Calculated properties

crystal & system & functional & isotropic ¹⁴N hyperfine coupling a [MHz] & axial ¹⁴N hyperfine coupling b (A∥ = a + 2b) [MHz] & quadrupole coupling eQVzz/h of ¹⁴N [MHz] & net spin on the atom (in its Voronoi cell) [electrons] \\
\hline
AlN & substitutional S impurity at the N site complexed with a substitutional Zr impurity at the Al site ($\mathrm{S_{N}}$–$\mathrm{Zr_{Al}}$), charge +1, spin 1/2, about Cs symmetry, nucleus: N with 3 Al at 1.85 to 1.87 Å and 1 Zr at 2.13 Å, 2.13 Å from the atom with the most spin & DD-PBE0 on HSE06 geometries & -0.86 & 2.26 & -0.66 & 0.055 \\